DFT (r2SCAN) gives neutral Va_Fe in L10 iron palladium a change in total cell magnetization due to one vacancy of -3.04 μB.
DFT (r2SCAN) predicts that tetragonal Ge1 O4 Sn1 [P-421m] has a ΔH_f of -1.8 eV atom⁻¹.
DFT (r2SCAN) gives titanium(IV) oxide-B an average surface energy of the equilibrium crystal shape of 0.78 J m-2, a fractional area of the dominant set of symmetry-equivalent faces on the Wulff polyhedron of 36 %, a flatness of the Wulff polyhedron of 1.12, an elongation of the Wulff shape of 1.38, a sphericity (Wulff construction) of 0.86 and an energy of formation for a particle 5 nanometres in size of -3.243 eV atom⁻¹. In the lab, TiO2 (rutile, P42/mnm) shows a mean surface energy of 2.2 J/m² (surface enthalpy).
DFT (r2SCAN) gives rhombohedral Hf15 N15 O9 Ti1 [R3] (remark: the magnetic order is undecided) a total magnetic moment per atom of 0.0 Bohr magnetons per atom.
hybrid DFT (HSE06) predicts that Ca3Pb4S7 [C2/m] has a calculated bandgap of 2.2 eV.
r2SCAN+U predicts that SrMn4(PO4)6 [C2] has a total magnetic moment per atom of 0.0 Bohr magnetons per atom.
hybrid DFT (HSE06) predicts that rhombohedral Ac1 N3 W1 [R3c] has a calculated smallest valence-to-conduction band separation at the same k-point of 1.91 eV.
r2SCAN+rVV10 predicts that orthorhombic Al5 As4 Li1 Se2 [Pmc21] has a crystallographic density D_x of 3.64 g/cm3, a decomposition energy (negative if stable) of 8 meV/atom and a cohesion energy of 3.98 eV atom⁻¹.
r2SCAN+rVV10 predicts that CsGaSe2-mC16(130) has a γ_surf of 0.2 J m-2.
derived from a search for surface states (r2SCAN) predicts that monoclinic La2 O9 Si1 Ti2 [C2/m] (remark: may differ on a face or cut of like energy) has a semilocal E_g(surface)/E_g(bulk) of 89 %.
r2SCAN+U, with faces that a learned potential relaxed and DFT didn't predicts that cubic Ni2 O7 Y2 [Fd-3m] has a nanoparticle formation energy ΔE_f at a size of 5 nm, using slab models relaxed only with a machine-learned interatomic potential of -2.078 eV atom⁻¹.
DFT-PBEsol gives neutral Va_N in trigonal N4 Sc5 Zr5 [P-3m1] (nitrogen chemical potential at its upper limit) a defect formation energy of 4.2 eV.